Simulation summary

Compound, Space group, System, Theory, Remark, Result
surface-hydroxylated m-HfO2(-111) (2.3 OH_t and 2.3 OH_br per nm²), -, "O atom (in C9H17HfN2O3; bonded to O and C) of the adsorbed product of the step O-Hf(C5H5)(NMe2)2* + O3 → O-Hf(C5H5)(NMe2)(NMeCH2-OOOH)* (earlier: HfCp(NMe2)3 binds at O-H and loses NMe2 as HNMe2), surface coverage 0.76 nm⁻²", r2SCAN ΔSCF on r2SCAN+rVV10 geometries, "its lab check passed, but had no case like this; the product may have lower forms", "O 1s CLS in the initial-state approximation, relative to the substrate peak 2.65 eV"
gas-phase reaction CHF3 → CF3 + H, -, -, a collision-limit estimate on r2SCAN-D4//PBE0-D3(BJ), not checked against measurements, upper bound on log10(k∞/s⁻¹) at 200 °C -29.4; upper bound on log10(k∞/s⁻¹) at 300 °C -21.3; upper bound on log10(k∞/s⁻¹) at 400 °C -15.6
amorphous Al2O3 with 7.2 OH per nm², -, "MoO2Cl2 adsorbed on a full inhibitor layer of chlorotrimethylsilane (bound by SiMe3Cl + H* → SiC3H9* + HCl; 2.7 per nm²), 1.11 nm² cell, gas at 10 Pa", transition-state theory on ωB97M-V//r2SCAN+rVV10, not checked against measurements; one patch of a glass that a learned potential made; the slab has a lower form; with estimated vibrations, "log10 θeq of the intact molecule at 400 °C, neglecting reactions -9.5"
"the aqueous conversion of [Mn(C2H3N3)(H2O)5]²⁺ (octahedral, sextet, ligand bound by 1 ring N, protonated at ring N) to [Mn(C2H3N3)(H2O)6]²⁺ (pentagonal bipyramidal, sextet, ligand bound by 1 ring N, protonated at ring N)", -, "balanced by liquid water; ligand, in any protonation state: 1,2,4-triazole", PBE0-D3(BJ)/SMD//B3LYP-D4 with no outer waters, not checked against measurements, ΔG°(25 °C) 26.8 kJ mol⁻¹
O3/GaN(10-10) adsorption system with a bare substrate, -, "molecular adsorption, coverage 1.01 nm⁻²", r2SCAN+rVV10, "not checked against measurements; at best metastable, as a reacted form is lower in r2SCAN+rVV10", ΔE_ads (negative means binding) -2.69 eV
"β-Ga2O3 (010), clean surface", -, "reaction Ga* + NbCl5(g) → [1 Nb in Ga's place, with 2 Cl adsorbed]* + GaCl3(g) at a top Ga atom (originally bonded to 3 O), 1.37 nm² surface cell", r2SCAN+rVV10, "not checked against measurements; the surface is metastable, as it has a lower form", reaction energy for the conversion step -4.35 eV
4H-carborundum, P63mc, "Co(Si), 4H polytype, charge 0, spin 1/2, on the hexagonal site of Si, about Cs symmetry, nucleus: C with 3 Si at 1.88 to 1.90 Å and 1 Co at 1.93 Å, 1.93 Å from the atom with the most spin", HSE06, may be spin-contaminated, smallest-magnitude principal value of the ¹³C hyperfine tensor -24.0 MHz; middle principal component of the carbon-13 HFC tensor (ordered by magnitude) -32.3 MHz; largest-magnitude principal value of the ¹³C hyperfine tensor -76.6 MHz; part of the ¹³C hyperfine constant a_iso due to core-electron spin polarization 21.3 MHz
restructured a-SiO2 with F after adsorption of 4.1 HF molecules per nm², -, 1.45 nm² surface cell, RPBE//r2SCAN+rVV10, "a rebuilt layer, which a real surface needn't reach; one patch of a glass that a learned potential made", "vacuum-level shift ΔE_vac from the unmodified surface, with the slab-interior potential as reference -0.34 eV"
"heavily bromine-doped ZnO (P63mc, 6.25% of the oxygen replaced, 2.6×10²¹ dopant atoms/cm³)", -, "regularly spaced neutral dopants, constrained to the pristine r2SCAN cell, no SO coupling", r2SCAN, the same calculation in HSE06 missed its lab check, "m*_opt ∥ c (undoped host, rigid bands, same n) 0.570 m₀; optical effective mass perpendicular to the c axis (undoped host, rigid bands, same electron concentration) 0.592 m₀"
α-PbO2-type TiO2 with 1 Al for Ti and 1 V for Ti in 8 formula units, -, "lowest arrangement found, stress-free, space group C2", r2SCAN+rVV10, not checked against measurements; the α-PbO2-type cell's phonons weren't tested, mean bond distance around Ti 1.932 Å; effective CN of Ti atoms 5.4; mean bond distance around Al 1.908 Å; effective CN of Al atoms 5.9; mean bond distance around V 1.804 Å; effective CN of V atoms 4.6
low-density a-InGaZnO4 model with ρ = 5.53 g·cm⁻³, -, "O atom (bonded to 1 In and 3 Zn at 1.91 to 2.14 Å), pristine, quenched model 1", r2SCAN with semicore states, "such values missed their lab check; a learned potential made the glass; the sign means little, as η is near 1", C_Q(¹⁷O) 2.44 MHz
bond scission step c-[C(CCH)CCHCHCHCH]* → c-[CCCHCHCHCH]* + CHC* on Ru(10-15), -, -, rev-vdW-DF2, not checked against measurements, ΔE of reaction with adsorbates at infinite separation -0.08 eV
amorphous oxide with a metal composition of In:Ga:Zn = 4:1:1, -, "O atom (bonded to 3 In; 3.24 Å from the defect) at an O vacancy holding two H (charge 0; as two H on metals; the missing O was bonded to 4 In; nearest metals In at 2.2 Å, In at 2.2 Å, In at 2.2 Å, In at 2.3 Å and In at 3.7 Å)", HSE06 on r2SCAN geometries, such values missed their lab check; a learned potential made the glass; includes a lasting rearrangement of the glass, C_Q(¹⁷O) 6.29 MHz
tetragonal dimolybdenum nitride, I41/amd, "unsupported 0.4-nm-thick nanosheet with (001) faces, made, 6-atomic-layer-thick film", r2SCAN, not checked against measurements, excess energy with respect to bulk at 0 K 0.609 eV/atom; effective surface energy γ_eff at 0 K (excess energy per nominal area) 1.62 J/m²
cyclo[C(CHCH)CHCHCHCHCH]* + O* → cyclo[C(CHC)CHCHCHCHCH]* + OH* on Mo(111), -, -, RPBE//rev-vdW-DF2, -, "ETS − EIS, with the reactants adsorbed separately as the initial state 0.47 eV"
"H/Si(001)-(2×1), H-covered everywhere but the reaction site", -, "reaction SiH4(g) → SiH3* + H* (dissociative adsorption) at the two atoms of one dimer (bare Ge and bare Ge), 2.36 nm² surface cell", ωB97M-V//r2SCAN+rVV10, not checked against measurements, E_ads of the unreacted molecule (negative = bound) -0.37 eV; reaction energy relative to the separated reactants -1.92 eV